compound	symmetry	case	method	remark	defect formation enthalpy ΔHf [eV]
AgCuGa2O4	P-6m2	neutral Ga vacancy, 32-atom cell, from the pure elements	DFT-PBEsol	-	7.58
LiAu₂	P-3m1	neutral Liᵢ, Li-rich limit, 27-atom supercell under +1.2% (0001) biaxial strain ({111} of the parent cubic lattice)	DFT-PBEsol	doubtful	1.07